Computed values

When Sn impurity at the (11-22) symmetric tilt boundary with [1-100] tilt axis in hexagonal close-packed Ru (solute coverage of one atom per 0.95 nm²) is calculated with RPBE (remark: the same calculation in r2SCAN missed its lab check), the solute segregation energy to the lowest-energy site from a substitutional site in bulk Ru (negative if bound) is -0.53 eV.
When a surface O atom (bonded to 3 Mo, and to Mo of the adsorbate; 0.1 Å above the adsorbate-free surface's top heavy atom; one of 2 alike) beside reacted MoCl5 (split into Cl4Mo (on Mo and O) and Cl (on Mo)) on Mo(110)-(2×1) with 0.5 ML of O in threefold hollow sites (surface coverage 0.89 nm⁻²) is calculated with PBEsol ΔSCF on r²SCAN+rVV10 geometries (remark: its lab check passed, but had no case like this; other products may be lower), the O 1s core-level binding energy relative to EF (calibrated against one experimental peak) is 530.95 eV.
When the etch step (*Si)2(*SiH)Si(NH2) + HF(g) + H2O(g) → (*Si)2SiF(NH2) + *SiH2 + H2O(g) (HF breaking the Si-Si dimer bond, with H2O as the proton's relay) on slab of Si(100)-(2×1) with one NH2 and one H bonded to every dimer, NH2 lining one side of the row and H the other (1.18 nm² surface cell) is calculated with r²SCAN+rVV10, the Si-F distance at the transition state (a bond that the reaction forms) is 1.87 Å, the O-H distance at the transition state (a bond that the reaction forms) is 1.07 Å, the Si-H distance at the transition state (a bond that the reaction forms) is 2.05 Å, the fluorine–hydrogen separation in the transition state for the bond that breaks is 1.34 angstrom, the oxygen–hydrogen separation in the transition state for the bond that breaks is 1.10 angstrom and the TS bond distance of the Si–Si bond cleaved in the reaction is 3.04 angstrom.
We ran r²SCAN-D4//ωB97X-D3(BJ) on dissociative electron attachment to gas-phase HOBr yielding OH⁻ + Br (remark: not checked against measurements) and found that its thermodynamic threshold (T = 0 K) is 0.43 eV.